Simulation summary

r²SCAN gives the rutile tin dioxide (101) surface (space group No. 136) (slab thickness = 5.3 Å) a surface energy per unit area of 1.6 J m⁻². AM05 gives the SnHgS2 (11-20) surface (space group No. 164) (slab thickness = 10.9 Å) (remark: doubtful: it includes the strain energy of another functional's geometry) a surface energy per unit area of 0.3 J m⁻². rMS-RPBEl predicts that the KLi2LuSb2 (11-20) surface (space group No. 164) (slab thickness = 4.6 Å) (remark: doubtful: it includes the strain energy of another functional's geometry) has a surface energy per unit area of 0.4 J m⁻². LDA predicts that the HfRhCuZn (110) surface (space group No. 216) (slab thickness = 10.9 Å) (remark: doubtful: it includes the strain energy of another functional's geometry) has a surface energy per unit area of 1.9 J m⁻². HSE06 predicts that the In4GaTe3Se2 (11-20) surface (space group No. 166) (slab thickness = 4.2 Å) (remark: doubtful: it includes the strain energy of another functional's geometry) has a surface energy per unit area of 0.1 J m⁻². WC predicts that the LaCo2As2 (101) surface (space group No. 139) (slab thickness = 7.5 Å) (remark: doubtful: it includes the strain energy of another functional's geometry) has a surface energy per unit area of 1.3 J m⁻². N12 gives the La3Ni2Si3 (110) surface (space group No. 63) (slab thickness = 7.6 Å) (remark: doubtful: it includes the strain energy of another functional's geometry) a surface energy per unit area of 1.4 J m⁻². r²SCAN gives the (11-20) surface of ScAu2Zn2Ga (space group P-3m1) (8.9 Å film) a surface energy per unit area of 1.0 J m⁻². HSE06 gives the MAX-phase niobium gallium carbide (11-20) surface (slab thickness = 7.8 Å) (remark: doubtful: it includes the strain energy of another functional's geometry) a surface energy per unit area of 2.7 J m⁻². HSE06 gives the (10-10) surface of Nb2ZnAl3 (space group P63/mmc) (13.3 Å film) (remark: doubtful: it includes the strain energy of another functional's geometry) a surface energy per unit area of 2.0 J m⁻². r²SCAN predicts that the Li4ZnN2 (11-20) surface (space group No. 166) (slab thickness = 5.4 Å) has a surface energy per unit area of 0.9 J m⁻². HSE06 gives the Au5Ag2Cu (100) surface (space group No. 139) (slab thickness = 6.0 Å) (remark: doubtful: it includes the strain energy of another functional's geometry) a surface energy per unit area of 1.0 J m⁻².